DFT results

According to hybrid DFT (HSE06), rhombohedral SrMg2TeO6 (space group R-3, rhombohedral) (remark: doubtful) has a hole effective mass (harmonic mean over directions) of 2.493 m₀.

According to WC, tetragonal Cr-Ru-Ir compound Cr2RuIr5 (space group I4/mmm, tetragonal) (remark: doubtful: it includes the strain energy of another functional's geometry) has a ΔE_mix vs. Pm-3m CrIr3 and Pm-3m CrRu3 of -16.00 meV atom⁻¹.

According to MS1, rhombohedral ordered Zn0.5Mg0.5Se0.25Te0.75 (space group R3m, rhombohedral) has an average electron effective mass of 0.14 m₀.

At the hybrid DFT (HSE06) level, orthorhombic NbV2C (niobium vanadium carbide) (space group Cmcm, orthorhombic) shows an electronic density of states near the Fermi level (within about 0.2 eV) of 0.281 states/eV per atom.

At the HSE12 level, tetragonal ordered Hf0.25Zr0.75VGe (space group I4mm, tetragonal) shows an electronic density of states near the Fermi level (within about 0.4 eV) of 0.302 states/eV per atom and a ΔE_mix vs. P4/nmm HfVGe and P4/nmm ZrVGe of -0.175 meV atom⁻¹.

At the DFT-PBEsol level, tetragonal YSbV2O8 (space group I-4m2, tetragonal) shows a heat of formation of -2.5 eV per atom.

According to PET-OMat-S (machine-learned potential), Mg4RhCu (space group I422) (+4.5% shear strain between [110] and [001]) has an E_strained − E_unstrained of 3.409 meV atom⁻¹ and a τ_shear of 1.324 GPa.

At the DFT (r2SCAN) level, Sr2AuP (space group R3m) shows an average electron effective mass of 0.40 m₀.